crystal; functional; remark; activation energy from the adsorbed reactant [eV]
dissociation of adsorbed cyclo[CH(O)CH₂CH₂CHCHCH] into cyclo[CCHCH(O)CH₂CH₂CH]* and H* on Ru(0001); optB88-vdW//rev-vdW-DF2; the same calculation in rev-vdW-DF2 missed its lab check; 0.60